{"formula": "In3AgAs2S2", "sg": "P-4m2, tetragonal", "case": "neutral vacant S site, 32-atom cell", "xc": "r²SCAN", "mean outward shift of the defect site's first shell of neighbours [Å]": -0.598, "largest shift of a host atom [Å]": 0.878}
{"formula": "In7P5Sb2", "sg": "R3m, rhombohedral", "case": "neutral vacant P site (site 5 of 5), 42-atom cell", "xc": "r²SCAN", "mean outward shift of the defect site's first shell of neighbours [Å]": -0.359, "largest shift of a host atom [Å]": 1.205}
{"formula": "ScIn2CrS6 (scandium indium chromium sulfide)", "sg": "R3, rhombohedral", "case": "neutral Cr on the Sc site, 40-atom cell", "xc": "r²SCAN", "mean outward shift of the defect site's first shell of neighbours [Å]": -0.091, "largest shift of a host atom [Å]": 0.100}
{"formula": "intermetallic TiPd12Sn3", "sg": "P4/mmm, tetragonal", "case": "neutral vacant Pd site (site 5 of 5), 32-atom cell", "xc": "r²SCAN", "mean outward shift of the defect site's first shell of neighbours [Å]": -0.033, "largest shift of a host atom [Å]": 0.082}
{"formula": "intermetallic CaMg6Cu6", "sg": "P6/mmm, hexagonal", "case": "neutral vacant Cu site, 39-atom cell", "xc": "r²SCAN", "mean outward shift of the defect site's first shell of neighbours [Å]": -0.067, "largest shift of a host atom [Å]": 0.622}
{"formula": "In6GaAlP8 (indium gallium aluminum phosphide)", "sg": "R3m, rhombohedral", "case": "neutral vacant In site (site 2 of 6), 48-atom cell", "xc": "r²SCAN", "mean outward shift of the defect site's first shell of neighbours [Å]": -0.218, "largest shift of a host atom [Å]": 0.262}
{"formula": "Zn3Hg3S2Se4", "sg": "P3m1, trigonal", "case": "neutral vacant S site (next to 4 Hg), 48-atom cell", "xc": "HSE06", "mean outward shift of the defect site's first shell of neighbours [Å]": -0.213, "largest shift of a host atom [Å]": 1.647}
{"formula": "Cs2CuMnCl6 (cesium copper manganese chloride)", "sg": "I4/mmm, tetragonal", "case": "neutral vacant Cs site, 30-atom cell", "xc": "r²SCAN", "mean outward shift of the defect site's first shell of neighbours [Å]": -0.011, "largest shift of a host atom [Å]": 0.212}
{"formula": "La2Ag3InAl4", "sg": "P-4m2", "case": "neutral Ag-on-La antisite, 30-atom cell", "xc": "r²SCAN", "mean outward shift of the defect site's first shell of neighbours [Å]": 0.006, "largest shift of a host atom [Å]": 0.072}
{"formula": "intermetallic Y5Pd4Ga", "sg": "P4/mmm, tetragonal", "case": "neutral vacant Y site (site 1 of 3), 40-atom cell", "xc": "r²SCAN", "mean outward shift of the defect site's first shell of neighbours [Å]": 0.234, "largest shift of a host atom [Å]": 0.506}
{"formula": "Co4PdSe8", "sg": "I-4m2", "case": "neutral Se-on-Co antisite, 26-atom cell", "xc": "r²SCAN", "mean outward shift of the defect site's first shell of neighbours [Å]": 0.196, "largest shift of a host atom [Å]": 0.224}
{"formula": "Ta2Sn3Se10 (tantalum tin selenide)", "sg": "P-1, triclinic", "case": "neutral Se on the Sn site (site 2 of 2), 30-atom cell", "xc": "r2SCAN+D3(BJ)", "mean outward shift of the defect site's first shell of neighbours [Å]": -0.032, "largest shift of a host atom [Å]": 0.054}
{"formula": "AlIn5As4Sb2", "sg": "P1, triclinic", "case": "neutral vacant As site (site 4 of 4), 24-atom cell", "xc": "r²SCAN", "mean outward shift of the defect site's first shell of neighbours [Å]": -0.160, "largest shift of a host atom [Å]": 0.677}
{"formula": "intermetallic AuCu6Sn5", "sg": "P-6m2, hexagonal", "case": "neutral vacant Cu site (site 3 of 3), 36-atom cell", "xc": "r²SCAN", "mean outward shift of the defect site's first shell of neighbours [Å]": -0.149, "largest shift of a host atom [Å]": 0.306}
{"formula": "intermetallic Pt12AgZn3", "sg": "P4/mmm, tetragonal", "case": "neutral Ag on the Pt site (site 3 of 5), 32-atom cell", "xc": "r²SCAN", "mean outward shift of the defect site's first shell of neighbours [Å]": 0.011, "largest shift of a host atom [Å]": 0.048}
{"formula": "Sc4TiN5", "sg": "I4/mmm", "case": "neutral Sc vacancy (site 2 of 2), 50-atom cell", "xc": "r²SCAN", "mean outward shift of the defect site's first shell of neighbours [Å]": 0.102, "largest shift of a host atom [Å]": 0.146}
{"formula": "intermetallic ScNbPd14", "sg": "P4/mmm, tetragonal", "case": "neutral vacant Pd site (site 5 of 5), 32-atom cell", "xc": "r²SCAN", "mean outward shift of the defect site's first shell of neighbours [Å]": -0.043, "largest shift of a host atom [Å]": 0.100}
{"formula": "MgRuCoGe (magnesium ruthenium cobalt germanide)", "sg": "F-43m, cubic", "case": "neutral vacant Mg site, 32-atom cell", "xc": "r²SCAN", "mean outward shift of the defect site's first shell of neighbours [Å]": -0.097, "largest shift of a host atom [Å]": 0.187}
{"formula": "intermetallic Sc2ZrGa9", "sg": "P4/mmm, tetragonal", "case": "neutral Zr on the Sc site, 24-atom cell", "xc": "r²SCAN", "mean outward shift of the defect site's first shell of neighbours [Å]": 0.011, "largest shift of a host atom [Å]": 0.020}
{"formula": "Cd3ZnS2Te2", "sg": "Pmm2", "case": "neutral Te-on-Cd antisite (next to 4 S), 32-atom cell", "xc": "r²SCAN", "mean outward shift of the defect site's first shell of neighbours [Å]": 0.200, "largest shift of a host atom [Å]": 0.339}
{"formula": "intermetallic Mg2Y3Sc", "sg": "P4/mmm, tetragonal", "case": "neutral Y on the Sc site, 54-atom cell", "xc": "r²SCAN", "remark": "doubtful: the result may have an error that comes from the set-up or the analysis", "mean outward shift of the defect site's first shell of neighbours [Å]": 0.045}
{"formula": "Al2GaN2As", "sg": "P3m1, trigonal", "case": "neutral N on the As site (site 2 of 2), 48-atom cell", "xc": "r²SCAN", "mean outward shift of the defect site's first shell of neighbours [Å]": -0.320, "largest shift of a host atom [Å]": 0.457}
{"formula": "MgCd4Hg3S8 (magnesium cadmium mercury sulfide)", "sg": "P3m1, trigonal", "case": "neutral vacant Cd site (site 2 of 4), 48-atom cell", "xc": "r²SCAN", "mean outward shift of the defect site's first shell of neighbours [Å]": -0.109, "largest shift of a host atom [Å]": 0.191}
{"formula": "Ga3PtSc2YGe2", "sg": "Amm2, orthorhombic", "case": "neutral vacant Ge site, 36-atom cell", "xc": "r²SCAN", "mean outward shift of the defect site's first shell of neighbours [Å]": -0.102, "largest shift of a host atom [Å]": 0.259}
{"formula": "EuPtSi (europium platinum silicide)", "sg": "P213, cubic", "case": "neutral vacant Pt site, 24-atom cell", "xc": "PBEsol", "mean outward shift of the defect site's first shell of neighbours [Å]": -0.689, "largest shift of a host atom [Å]": 0.701}
{"formula": "intermetallic Ti5Co3", "sg": "P63/mcm, hexagonal", "case": "neutral vacant Ti site (8-fold site), 32-atom cell", "xc": "r²SCAN", "mean outward shift of the defect site's first shell of neighbours [Å]": -0.089, "largest shift of a host atom [Å]": 0.357}
{"formula": "CdSn7O8", "sg": "Pmm2", "case": "neutral O vacancy (site 2 of 5), 32-atom cell", "xc": "r2SCAN+rVV10", "mean outward shift of the defect site's first shell of neighbours [Å]": 0.163, "largest shift of a host atom [Å]": 0.358}
{"formula": "intermetallic Ag12Zn3Al", "sg": "P4/mmm, tetragonal", "case": "neutral vacant Zn site (site 2 of 2), 32-atom cell", "xc": "r²SCAN", "mean outward shift of the defect site's first shell of neighbours [Å]": -0.018, "largest shift of a host atom [Å]": 0.063}
{"formula": "CaLaCo4", "sg": "F-43m", "case": "neutral La vacancy, 24-atom cell", "xc": "r²SCAN", "mean outward shift of the defect site's first shell of neighbours [Å]": -0.094, "largest shift of a host atom [Å]": 0.561}
{"formula": "Li2SiO3", "sg": "Cmc21", "case": "neutral O vacancy (4-fold site), 36-atom cell", "xc": "PBEsol", "remark": "doubtful: a label or description may not fit the structure that was computed", "mean outward shift of the defect site's first shell of neighbours [Å]": -0.197}
{"formula": "LaPdIn", "sg": "P31m", "case": "neutral Pd-on-La antisite, 27-atom cell", "xc": "r²SCAN", "mean outward shift of the defect site's first shell of neighbours [Å]": -0.093, "largest shift of a host atom [Å]": 0.526}
{"formula": "intermetallic Cu7GaAl4", "sg": "P-1, triclinic", "case": "neutral vacant Cu site (next to 5 Al, 6 Cu and 1 Ga), 24-atom cell", "xc": "r²SCAN", "mean outward shift of the defect site's first shell of neighbours [Å]": -0.026, "largest shift of a host atom [Å]": 0.115}